Computed values

GeSiTe3 [P-31m]
functional: r²SCAN+rVV10
magnetic moment per atom: 0.0 Bohr magnetons per atom

Cu4MnSe4 [I-42m]
functional: DFT (r2SCAN)
bulk modulus B: 68 GPa

CdCu2GeS2Te2 [Pmn21], temperature: 600, bands: hse06, doping: 19
functional: Boltzmann transport at a constant relaxation time (r²SCAN's bands fitted to HSE06's, with spin-orbit coupling)
Seebeck coefficient at 600 K and an electron concentration of 10¹⁹ cm⁻³ in the constant relaxation time approximation: -412 μV K⁻¹
conductivity effective mass m*c for 10¹⁹ cm⁻³ n-type doping at 600 K: 0.58 m0
Fermi surface complexity factor at an electron concentration of 10¹⁹ cm⁻³ and 600 K: 3.1
peak thermoelectric power factor (PF) for electrons at 600 K with a constant relaxation time of 10 fs: 33.8 μW/(cm K²)
maximum n-type power factor along the best axis at 600 K (τ = 10 fs): 49.9 μW/(cm K²)
n-type power factor anisotropy at 600 K (best-axis peak over worst-axis value at the same doping): 2.9

CdOPPr [R-3m]
functional: r²SCAN+rVV10
remark: 4f moments left out
magnetic moment per atom: 0.0 Bohr magnetons per atom

HgPd4Te3 [Imm2]
functional: r²SCAN, intrinsic part, bands filled at 300 K
collinear spin Hall conductivity from r2SCAN with spins parallel to the spin current: 235 ħ/e S/cm
σSH (r2SCAN): 196 ħ/e S/cm

Heusler Co2SnZr
functional: DFT (r2SCAN)
magnetic moment per atom: 0.5 Bohr magnetons per atom
expt.: saturation moment per atom 0.453 μB (Heusler)

B4Ho2Ni5 [C2/m]
functional: DFT (r2SCAN)
mean atomic volume: 12 Å³/atom

Al2GaN3 [Cm]
functional: DFT (r2SCAN)
r2SCAN Boltzmann-transport lattice thermal conductivity κl along the best-conducting direction at 300 K: 156.10 W m-1 K-1

RbCdGeAs2 [P-1]
functional: r²SCAN+rVV10
formation enthalpy: -0.4 eV per atom

Hg4SeS3 [R3m], (11-23) surface
functional: DFT (r2SCAN)
surface energy γ: 0.2 J/m^2

CrP2Se6 [R3]
functional: DFT (r2SCAN)
mean atomic volume: 26 Å³/atom

FeGe3Mn2 [Cmmm]
functional: DFT (r2SCAN)
bulk modulus B: 128 GPa

Cd8Te7S [F-43m]
functional: hybrid DFT (HSE06)
calculated E_gap with SO coupling: 1.01 eV

B2NbTi [Amm2]
functional: isotropic Eliashberg theory in r²SCAN
r2SCAN superconducting transition temperature from isotropic Eliashberg theory: 0.0 K

Al9BCaHfO18 [P63/m]
functional: DFT (r2SCAN)
formation enthalpy: -3.3 eV per atom

MgO4Te [P2/c]
functional: r²SCAN's bands fitted to HSE06's (with spin-orbit coupling)
E_CBM − E_VBM of the bands used (HSE06+SOC): 3.65 eV

Co2Fe5 [R-3m]
functional: DFT (r2SCAN)
energy width of the hyperbolic regime: 0.00 eV
chroma: 1
color coordinate L*: 77.5
CIE a*: 1
b* value: 1
lowest principal plasma energy: 6.09 eV

PtSn4 [Ccce]
functional: DFT (r2SCAN)
shear modulus G: 36 GPa
Young modulus: 92 GPa

Hf2MoPd [P4/mmm]
functional: DFT (r2SCAN)
magnetic moment per atom: 0.0 Bohr magnetons per atom

CaNiSn3 [Cmmm]
functional: DFT (r2SCAN)
magnetic moment per atom: 0.0 Bohr magnetons per atom

(0 0 1) Ge5Rh3Sc2 surface [C2/c]
functional: DFT (r2SCAN)
surface energy γ: 0.9 J/m^2

Ge6N8Sr [Imm2]
functional: DFT (r2SCAN)
shear modulus G: 73 GPa
Young modulus: 181 GPa

(1 1 0) nickel niobate surface [P42/mnm]
functional: r²SCAN+U
VBM depth below vacuum: 7.0 eV

silver ditungstate [P-1]
functional: hybrid DFT (HSE06)
magnetic moment per atom: 0.0 Bohr magnetons per atom

Mg4Pt2GaGe [P-6m2]
functional: DFT (r2SCAN)
shear modulus G: 59 GPa
Young modulus: 148 GPa

Cu2MoO5 [C2/m]
functional: hybrid DFT (HSE06)
calculated direct gap Eg^dir: 3.16 eV
calculated E_gap with SO coupling: 3.07 eV

Sn2Te3 [R-3m], temperature: 300
functional: Boltzmann equation in PET-MAD, on a structure that the potential relaxed and DFT didn't
average phonon linewidth-to-frequency ratio at 300 K from the Boltzmann transport equation with a machine-learned interatomic potential: 1.40 %
coherence (tunnelling) conductivity normalised to total κL at 300 K (BTE, MLIP force constants): 1.95 %
fractional four-phonon scattering rate Γ4/Γ_tot of heat-carrying phonons at 300 K from the Boltzmann transport equation (BTE) using an ML interatomic potential: 9.3 %
thermal-conductivity-weighted median phonon mean free path at 300 K from the BTE with a machine-learning interatomic potential: 43.7 nm

In2Pd8Te [P4/mmm]
functional: DFT (r2SCAN)
magnetic moment per atom: 0.0 Bohr magnetons per atom

HfOSc3 [Pm-3m], no spin
functional: r²SCAN+rVV10
density: 6.04 g cm⁻³
energy of cohesion: 5.58 eV per atom
D(EF): 1.486 per eV per atom

Ge2N3Na [Cmc21]
functional: hybrid DFT (HSE06)
mean atomic volume: 12 Å³/atom

La3OSn [Pm-3m]
functional: r²SCAN+rVV10
magnetic moment per atom: 0.0 Bohr magnetons per atom

AgGaS4Sn [I-4]
functional: r²SCAN+rVV10
density: 4.34 g cm⁻³
energy above the lowest-energy combination of other phases: 54 meV atom⁻¹
energy of cohesion: 3.66 eV per atom